DFT results

At the r2SCAN on HSE06 geometries level, Al replacing Si complexed with Al replacing Si in 4H-SiC (4H polytype, charge 0, spin 1, on the quasi-cubic site of Si and the quasi-cubic site of Si, about Cs symmetry, nucleus: Si with 4 C at 1.86 to 1.89 Å, 3.57 Å from the atom with the most spin, mean of 2 alike) (remark: the ground state is unsure; probably depends on the cell's size; the isotropic part lacks core polarization) shows an isotropic ²⁹Si hyperfine coupling a of 7.45 MHz and an axial ²⁹Si hyperfine coupling b (A∥ = a + 2b) of -0.28 MHz.